Simulation summary

(010)-oriented Mg<sub>3</sub>LaY<sub>2</sub>Ir<sub>3</sub> surface (Amm2), 12.5 Å film / r2SCAN+SOC / density of states within about 0.2 eV of the Fermi level 0.427 states/eV per atom
Z-phase TaCrN (P4/nmm) / hybrid DFT (HSE06) / density of states within about 0.2 eV of the Fermi level 0.252 states/eV per atom
(100)-oriented TiVN surface (P4/nmm), 7.5 Å film / DFT (PBEsol) / density of states within about 0.2 eV of the Fermi level 0.772 states/eV per atom
CuNb2Se6 (C2/m), sheet, 1 layer / optB88-vdW / density of states within about 0.2 eV of the Fermi level 0.373 states/eV per atom